the reaction CH3NC(CH2)N* → CH2CN* + CH3N* on Al/Cu-terminated η2-CuAl(001) (axes b < c < a) by rev-vdW-DF2 (remark: the barrier may be too low, as DFT didn't follow the whole path) → breaking C-N bond distance at the TS 2.38 angstrom, magnitude of the imaginary frequency at the transition state in the rigid-slab approximation 156 cm^-1, net Bader charge on the adsorbate in the activated complex -2.10 e, zero-point energy correction to the forward activation energy -0.11 eV